Calculated properties

formula, symmetry, system, method, result
C2SiSn, P3m1, "Sb-on-Sn substitution (Sb_Sn) (site 1 of 2), on 1 of 8 sublattice sites", PBE, length of lattice vector a 3.348 angstrom; c 11.00 angstrom; average distance from the impurity site to the 4 nearest atoms 2.106 angstrom; per-atom volume change ΔV/V0 -0.112 %
CdTiCl6, -, sheet, PBEsol, electron affinity 5.7 eV